Q: What does PBEsol+SOC give for a cobalt-for-zinc substitution (Co$_{Zn}$) in ilmenite-type ZnSnO$_3$ (1 in 8)?
A: The net spin moment of the cell is 3.068 μB, the largest spin moment on one atom is 2.610 μB and the largest orbital moment on one atom, in size is 0.175 μB.

Task: estimate the GGA-PBEsol result for a neutral vacant magnesium site (Va$_{Mg}$) in MgZn$_3$STe$_3$ [Amm2] (32-atom cell) (remark: doubtful: the moment doesn't fit the electron count, so bands are partly filled on this k-mesh).
Answer: net spin moment of the cell 0.636 μB and largest spin moment on one atom 0.082 μB

Task: estimate the rVV10 result for a cadmium-for-silicon substitution (Cd$_{Si}$) in orthorhombic SiSe$_2$ [Ibam] (1 in 12) (remark: doubtful: the moment doesn't fit the electron count, so bands are partly filled on this k-mesh).
Answer: net spin moment of the cell 1.744 μB and largest spin moment on one atom 0.152 μB

Q: What does TASK give for Co substituting for Zn (site 2 of 3) in Zn2SiO4-V [Imma] (1 in 8)?
A: The net spin moment of the cell is 2.986 μB and the largest spin moment on one atom is 2.724 μB.

Q: What does HSE12s give for Bi substituting for Sn in CrSnO2 [P63/mmc] (1 in 8)?
A: The net spin moment of the cell is 23.8 μB and the largest spin moment on one atom is 2.698 μB.

Task: estimate the AM05 result for a neutral I-on-Tl antisite in TlIO3 [R3m] (45-atom cell).
Answer: net spin moment of the cell 1.995 μB and largest spin moment on one atom 0.894 μB

Q: What does r2SCAN+rVV10 give for a scandium-for-niobium substitution (Sc$_{Nb}$) in B-Nb$_2$O$_5$ (1 in 8)?
A: The net spin moment of the cell is 2 μB and the largest spin moment on one atom is 0.741 μB.

Task: estimate the mTASK result for Sn substituting for Al (site 7 of 7) in Al7As5Sb2 [R3m] (1 in 21) (remark: doubtful).
Answer: net spin moment of the cell 0.263 μB and largest spin moment on one atom 0.047 μB

Task: estimate the vdW-DF-cx result for a silver-for-lithium substitution (Ag$_{Li}$) in LiLa$_2$FeO$_6$ [R$\bar{3}$] (1 in 4) (remark: not the ground state).
Answer: net spin moment of the cell 12 μB and largest spin moment on one atom 2.317 μB

Q: What does vdW-DF-cx give for F substituting for O (6-fold site) in tetragonal SrTiO3 [I4/mcm] (1 in 24) (remark: doubtful)?
A: The net spin moment of the cell is 0.333 μB and the largest spin moment on one atom is 0.053 μB.

Task: estimate the r²SCAN result for a ruthenium-for-zinc substitution (Ru$_{Zn}$) in chalcopyrite ZnSiP$_2$ [I$\bar{4}$2d] (10% Ru).
Answer: net spin moment of the cell 2 μB and largest spin moment on one atom 0.870 μB

Q: What does r²SCAN give for a selenium-for-chlorine substitution (Se$_{Cl}$) in Rb$_2$LiLuCl$_6$ [Fm$\bar{3}$m] (16.7% Se)?
A: The net spin moment of the cell is 1 μB.

Q: What does r²SCAN give for a copper-for-manganese substitution (Cu$_{Mn}$) in tetragonal KMnF$_3$ [I4/mcm] (1 in 8)?
A: The net spin moment of the cell is 4 μB and the largest spin moment on one atom is 4.365 μB.

Task: estimate the r²SCAN result for a molybdenum atom occupying a nickel lattice site in 2H-NiBaO3 (1 out of 6).
Answer: net spin moment of the cell 2 μB and largest spin moment on one atom 0.776 μB

Q: What does GGA-PBEsol give for Ga substituting for Si in Co3Al3Si [R-3m] (1 in 4) (remark: doubtful)?
A: The net spin moment of the cell is 3.675 μB.

Task: estimate the r2SCAN+D3(BJ) result for a neutral vacant titanium site (Va$_{Ti}$) in TiRuO$_3$ [R$\bar{3}$] (40-atom cell).
Answer: net spin moment of the cell 2 μB and largest spin moment on one atom 0.733 μB

Q: What does vdW-DF-C09 give for neutral copper in an interstitial position (Cu$_{i}$) in Ba$_3$SiO [Pnma] (40-atom cell) (remark: doubtful)?
A: The net spin moment of the cell is 0.000 μB and the largest spin moment on one atom is 0.000 μB.

Q: What does BEEF-vdW give for La substituting for Ca in CaCo5 [P6/mmm] (1 in 6) (remark: doubtful)?
A: The net spin moment of the cell is 46.57 μB.

Q: What does GGA-PBEsol give for a titanium-for-barium substitution (Ti$_{Ba}$) (9-fold site) in orthorhombic BaSi$_2$ (1 in 8)?
A: The net spin moment of the cell is 1.998 μB and the largest spin moment on one atom is 1.099 μB.

Q: What does SCAN+rVV10 give for an iron-for-nickel substitution (Fe$_{Ni}$) in Y$_2$NiGe$_3$ [P6/mmm] (1 in 4) (remark: doubtful)?
A: The net spin moment of the cell is 2.01 μB.

Q: What does r²SCAN give for a hafnium-for-niobium substitution (Hf$_{Nb}$) (6-fold site) in LuAlNb$_2$O$_8$ [P1] (1 in 6)?
A: The net spin moment of the cell is 1 μB and the largest spin moment on one atom is 0.657 μB.

Task: estimate the GGA-PBEsol result for a neutral vacant molybdenum site (Va$_{Mo}$) in Mg$_3$MoO$_6$ [R3] (70-atom cell).
Answer: net spin moment of the cell 6 μB and largest spin moment on one atom 0.754 μB

Task: estimate the GGA-PBEsol result for a vanadium-for-tungsten substitution in WO$_3$ [P4/nmm] (1 in 8) (remark: doubtful: the moment doesn't fit the electron count, so bands are partly filled on this k-mesh).
Answer: net spin moment of the cell 0.780 μB and largest spin moment on one atom 0.069 μB

Q: What does TASK give for a tin-for-vanadium substitution (Sn$_{V}$) in Sr$_3$V$_2$O$_8$ [R$\bar{3}$m] (25% Sn)?
A: The net spin moment of the cell is 1 μB.